Calculated properties

Compound & System & Theory & Remark & Result \\
\hline
clean Mo(110) & reaction MoF6 → MoF5* + F* at a full inhibitor layer of butylphosphonic acid (bound by BuPO3H2 → PC4H10O3* + ½ H2; 5.9 per nm²), 1.54 nm² supercell, gas pressure 10 Pa & transition-state theory on r²SCAN+rVV10 & not checked against measurements; a structure isn't fully relaxed; each molecule is taken to wait as the bound ion; from a constrained structure, not a true saddle; its electronic state is in doubt; the adsorbed precursor is ionized, so this holds only at about one per cell; the inhibitors move aside, over an unknown barrier; with estimated vibrations & log10(A / s⁻¹) for the reaction from the adsorbed state at 400 °C 12.3; common logarithm of the forward reaction rate coefficient (per second, from the adsorbed state) at 400 °C -28.9 \\
bare TiN(100) & reaction [C8H17S]* + Ru(EtCp)2 → EtCp* + [C8H17S]Ru(EtCp) (Ru(EtCp)2 = bis(ethylcyclopentadienyl)ruthenium) at a full inhibitor layer of 1-octanethiol (bound by OctSH → C8H17S* + ½ H2; 5.6 per nm²), 1.78 nm² cell, gas at 10 Pa & transition-state theory on r²SCAN+rVV10 & not checked against measurements; from a constrained structure, not a true saddle; its electronic state is in doubt; with estimated vibrations & log10(A / s⁻¹) for the reaction from the adsorbed state at 250 °C 13.5; common logarithm of the forward reaction rate coefficient (per second, from the adsorbed state) at 250 °C -111.1 \\
bare W(110) & reaction [C8H20NSi]* + HfCl4 → Cl* + [C8H20NSi]HfCl3* at a full inhibitor layer of (tert-butyl)(dimethylamino)dimethylsilane (bound by SiMe2(tBu)(NMe2) → SiC8H20N* + ½ H2; 2.0 per nm²), 1.48 nm² cell, gas at 10 Pa & transition-state theory on r²SCAN+rVV10 & not checked against measurements; an unconfirmed saddle; with estimated vibrations & log10(A / s⁻¹) for the reaction from the adsorbed state at 250 °C 11.3; common logarithm of the forward reaction rate coefficient (per second, from the adsorbed state) at 250 °C 1.7 \\
bare Cu(111) & reaction Ru(tmm)(CO)3 → Ru(tmm)(CO)2* + CO* (Ru(tmm)(CO)3 = tricarbonyl(trimethylenemethane)ruthenium) at a full inhibitor layer of pivalic acid (bound by tBuCOOH → C5H9O2* + ½ H2; 3.4 per nm²), 1.48 nm² cell, gas at 10 Pa & transition-state theory on r²SCAN+rVV10 & not checked against measurements; an unconfirmed saddle; the inhibitors move aside, over an unknown barrier; with estimated vibrations & log10(A / s⁻¹) for the reaction from the adsorbed state at 250 °C 12.6; common logarithm of the forward reaction rate coefficient (per second, from the adsorbed state) at 250 °C -5.8; log10 of the reverse rate constant in s⁻¹ at 250 °C 3.0; log10 of the one-way (forward) rate per site in s⁻¹ at 250 °C, with no reverse reaction -15.8 \\
clean Ru(0001) & reaction RuO4 → RuO3* + O* at a full inhibitor layer of octylphosphonic acid (bound by OctPO3H2 → PC8H18O3* + ½ H2; 5.7 per nm²), 1.57 nm² supercell, gas pressure 10 Pa & transition-state theory on r²SCAN+rVV10 & not checked against measurements; from a constrained structure, not a true saddle; its electronic state is in doubt; the top may be a constrained point on the way into the layer; with estimated vibrations & log10(A / s⁻¹) for the reaction from the adsorbed state at 250 °C 12.1; common logarithm of the forward reaction rate coefficient (per second, from the adsorbed state) at 250 °C -14.1 \\
NH$_{2}$/NH-terminated amorphous Si$_{3}$N$_{4}$ (4.3 NH$_{2}$/nm², 4.3 NH/nm²) & reaction N-H* + HfCp(NMe2)3 → N-Hf(C5H5)(NMe2)2* + HNMe2 (HfCp(NMe2)3 = (cyclopentadienyl)tris(dimethylamido)hafnium) at a full inhibitor layer of octylphosphonic acid (bound by OctPO3H2 + NH2* → PC8H18O3* + NH3; 4.3 per nm²), 1.16 nm² supercell, gas pressure 10 Pa & transition-state theory on r²SCAN+rVV10 & not checked against measurements; from a constrained structure, not a true saddle; its edge-sharing tetrahedra may be unusually reactive; one patch of a glass that a learned potential made; other bonds change too; the slab has a lower form; with estimated vibrations & log10(A / s⁻¹) for the reaction from the adsorbed state at 250 °C 11.0; common logarithm of the forward reaction rate coefficient (per second, from the adsorbed state) at 250 °C -126.1 \\
H-covered Si$_{0.5}$Ge$_{0.5}$(100)-(2×1) in which both atoms of every dimer carry one H each & reaction Si-H* + MoOCl4 → Si-(MoOCl4·H)*, 1.22 nm² supercell, gas pressure 10 Pa & transition-state theory on r²SCAN+rVV10 & this method missed its lab check on sticking probabilities; a higher saddle may lie on the way; an electron probably moves on adsorption; one random arrangement of the alloy; with estimated vibrations & log10(A / s⁻¹) for the reaction from the adsorbed state at 250 °C 11.9 \\
amorphous MoO$_{3}$ with 4.1 OH/nm² (model of the native oxide on Mo) & reaction O-[C3H9Si]* + Ru(EtCp)2 → O-Ru(EtCp)* + [C3H9Si]EtCp (Ru(EtCp)2 = bis(ethylcyclopentadienyl)ruthenium) at a full inhibitor layer of (dimethylamino)trimethylsilane (bound by SiMe3(NMe2) + H* → SiC3H9* + C2H7N; 2.7 per nm²), 1.46 nm² supercell, gas pressure 10 Pa & transition-state theory on r²SCAN+rVV10 & not checked against measurements; a higher saddle may lie on the way; a structure isn't fully relaxed; from a constrained structure, not a true saddle; one patch of a glass that a learned potential made; with estimated vibrations & log10(A / s⁻¹) for the reaction from the adsorbed state at 250 °C 13.2 \\